{"compound": "Cd3BeTe4", "space_group": "I-42m", "system": "Te on Cd's site, site 2a at 0 0 0, in the growth that favours it most", "method": "r²SCAN+rVV10 with HSE06 band edges", "E_form (EF at midgap) [eV]": 1.24}
{"compound": "BaIrSbO6", "space_group": "P312", "system": "(10-10) surface, ending in BaO2 over Ir, from the bulk band edges", "method": "HSE06", "electron affinity (EA) [eV]": 2.81}
{"compound": "SrPdIn", "space_group": "Pnma", "system": "(001) facet, In-terminated, with Pd beneath", "method": "r²SCAN", "E_vac − EF [eV]": 3.58}
{"compound": "thorium oxide selenide (ThOSe)", "space_group": "P4/nmm", "system": "hole self-trapping", "method": "r²SCAN", "remark": "no self-trapped carrier was found", "energy gain upon self-trapping [eV]": 0.00}